Calculated properties

Crystal; Case; Method; Remark; ΔEB(O 1s) with respect to the pristine-film O average [eV]
low-density amorphous InGaZnO₄ (5.53 g/cm³); O atom (neighbours Ga at 1.85 Å (which has 4 O), Zn at 2.04 Å (3 O), Zn at 2.05 Å (5 O), In at 2.14 Å (5 O)), quenched sample no. 3, free of defects; HSE06 ΔSCF on r2SCAN geometries; "not checked against measurements; a learned potential made the glass"; 0.63